PBEsol+DMFT predicts that Nb4W2CoPt (R-3m) has a long-time d-shell moment in the paramagnet (maximum over sites) of 0.923 μ_B, a largest instantaneous d-shell magnetic moment of 1.731 μ_B and a m*/m_band of 1.762.
PBEsol+DMFT gives tetragonal Co2Rh5Mn (I4/mmm, tetragonal) a long-time d-shell moment in the paramagnet (maximum over sites) of 3.032 μ_B and a largest instantaneous d-shell magnetic moment of 3.385 μ_B.